{"formula": "Mo", "sg": "Im3̄m", "case": "Cl-S pair (Cl on Mo's site and S on Mo's site), 108-site supercell, 3.09 Å apart, on lattice sites 3.15 Å apart, sharing no host neighbours", "xc": "RPBE on rescaled r2SCAN geometries", "remark": "the same calculation in r2SCAN missed its lab check on indium's pairs in Cu and Ag", "E_b (positive if bound) [eV]": 0.632}
{"formula": "one Si atom on free-standing monolayer h-BN with a single B vacancy whose 3 rim atoms are replaced by O", "xc": "r2SCAN+rVV10", "remark": "barely checked against measurements", "energy released on binding the free atom at its most stable site [eV]": 0.76, "energy of the deepest site relative to adsorption on the pristine sheet [eV]": -0.02}
{"formula": "lone vanadium atom on a free-standing one-layer GaS membrane with one missing S atom in the top face", "xc": "r2SCAN+rVV10", "remark": "this method missed its lab check", "binding strength at the deepest site, measured from the isolated atom (positive if bound) [eV]": 4.03, "transition-state energy for penetration relative to the free atom [eV]": -1.27, "E_f at the lowest-energy site (μ_V = bulk V) [eV]": 0.88, "transition-state energy of through-layer migration, bulk vanadium as reference [eV]": 3.64, "energy of the lowest-energy site referenced to the adatom on the pristine sheet [eV]": -2.53, "energy of the penetration transition state referenced to the adatom on the pristine sheet [eV]": 0.23}
{"formula": "Cu", "sg": "Fm3̄m", "case": "Ni-H pair (Ni on Cu's site and interstitial H), 108-site supercell, 3.99 Å apart, sharing 1 host neighbour, H beside 6 Cu", "xc": "r2SCAN meta-GGA", "remark": "not checked against measurements", "E_b (positive if bound) [eV]": 0.009}
{"formula": "single K atom on free-standing 1H-MoS₂ monolayer with a double O_S substitution at one S column", "xc": "HSE06+rVV10 on r2SCAN+rVV10 geometries", "remark": "the same calculation in r2SCAN+rVV10 missed its lab check", "binding strength at the deepest site, measured from the isolated atom (positive if bound) [eV]": 2.37, "transition-state energy for penetration relative to the free atom [eV]": 6.47, "energy of the lowest-energy site referenced to the adatom on the pristine sheet [eV]": -0.45, "energy of the penetration transition state referenced to the adatom on the pristine sheet [eV]": 8.38}
{"formula": "Ta single atom + V_S(top) in free-standing 1H-NbS₂ monolayer", "xc": "rev-vdW-DF2", "remark": "the same calculation in r2SCAN+rVV10 missed its lab check; at its deepest site the atom has taken the place of one Nb, which it pushed off", "binding strength at the deepest site, measured from the isolated atom (positive if bound) [eV]": 7.43, "E_f at the lowest-energy site (μ_Ta = bulk Ta) [eV]": 0.83, "energy of the lowest-energy site referenced to the adatom on the pristine sheet [eV]": 0.49}
{"formula": "individual Re atom on a free-standing 1H-MoTe₂ monolayer in which O occupies one Te site of the upper Te plane", "xc": "RPBE on r2SCAN+rVV10 geometries", "remark": "the same calculation in r2SCAN+rVV10 missed its lab check", "binding strength at the deepest site, measured from the isolated atom (positive if bound) [eV]": 3.81, "transition-state energy for penetration relative to the free atom [eV]": -2.80, "energy of the lowest-energy site referenced to the adatom on the pristine sheet [eV]": -3.07, "energy of the penetration transition state referenced to the adatom on the pristine sheet [eV]": -2.06}
{"formula": "Co", "sg": "Fm3̄m", "case": "C-C pair (interstitial C), 108-site supercell, 4.33 Å apart, sharing no host neighbours, each C beside 6 Co", "xc": "r2SCAN meta-GGA", "remark": "not checked against measurements; r2SCAN overstates cobalt's moment", "E_b (positive if bound) [eV]": 0.073}
{"formula": "Rh", "sg": "Fm3̄m", "case": "Mn-O pair (Mn on Rh's site and interstitial O), 108-site supercell, 4.19 Å apart, sharing 1 host neighbour, O beside 4 Rh", "xc": "r2SCAN meta-GGA", "remark": "not checked against measurements", "E_b (positive if bound) [eV]": 0.056}
{"formula": "Ru", "sg": "P6₃/mmc", "case": "Ti-S pair (Ti on Ru's site and S on Ru's site), 96-site supercell, 2.67 Å apart, on lattice sites 2.65 Å apart, sharing 2 host neighbours", "xc": "r2SCAN meta-GGA", "remark": "this method missed its lab check on indium's pairs in Cu and Ag", "E_b (positive if bound) [eV]": 0.343}
{"formula": "individual Ti atom on a free-standing 1H-MoTe₂ monolayer in which O occupies one Te site of the upper Te plane", "xc": "rev-vdW-DF2 on r2SCAN+rVV10 geometries", "remark": "the same calculation in r2SCAN+rVV10 missed its lab check; at its deepest site the atom has taken the place of one Mo, which it pushed off", "binding strength at the deepest site, measured from the isolated atom (positive if bound) [eV]": 5.50, "energy of the lowest-energy site referenced to the adatom on the pristine sheet [eV]": -3.54}
{"formula": "one O atom on free-standing monolayer h-BN with a six-atom hole (one ring)", "xc": "rev-vdW-DF2 on r2SCAN+rVV10 geometries", "remark": "barely checked against measurements", "energy released on binding the free atom at its most stable site [eV]": 5.93, "deepest-site binding energy relative to ½ O₂ (negative if favourable) [eV]": -2.87, "energy of the deepest site relative to adsorption on the pristine sheet [eV]": -4.00}
{"formula": "single Zr atom on freestanding pristine monolayer 1T-PtSe₂", "xc": "r2SCAN+rVV10", "remark": "this method missed its lab check; at its deepest site the atom has taken the place of one Pt, which it pushed off", "binding strength at the deepest site, measured from the isolated atom (positive if bound) [eV]": 7.23, "E_f at the lowest-energy site (μ_Zr = bulk Zr) [eV]": -1.28}
{"formula": "Al", "sg": "Fm-3m", "case": "N-S pair (interstitial N and S off-centre on a vacant Al site), 108-site supercell, 3.49 Å apart, sharing 1 host neighbour, N beside 4 Al, S beside 3 Al", "xc": "PBEsol on rescaled r2SCAN geometries", "remark": "not checked against measurements; may include binding to the vacancy beside S", "E_b (positive if bound) [eV]": 0.087}
{"formula": "single Cs atom on freestanding 1H-WSe₂ monolayer with two adjacent Se column vacancies (four Se atoms missing)", "xc": "RPBE on r2SCAN+rVV10 geometries", "remark": "the same calculation in r2SCAN+rVV10 missed its lab check", "binding strength at the deepest site, measured from the isolated atom (positive if bound) [eV]": 2.06, "transition-state energy for penetration relative to the free atom [eV]": 2.15, "energy of the lowest-energy site referenced to the adatom on the pristine sheet [eV]": -1.44, "energy of the penetration transition state referenced to the adatom on the pristine sheet [eV]": 2.78}
{"formula": "NiSi", "sg": "Pnma", "case": "Al-N pair (Al on Si's site and N off-centre on a vacant Ni site), MnP type structure, 96-site supercell, 1.90 Å apart, on lattice sites 2.26 Å apart, sharing 1 host neighbour, N beside 2 Si and 1 Ni", "xc": "r2SCAN meta-GGA", "remark": "not checked against measurements; may include binding to the vacancy beside N; the interaction reaches far, so further shells and periodic images may matter", "E_b (positive if bound) [eV]": 0.412}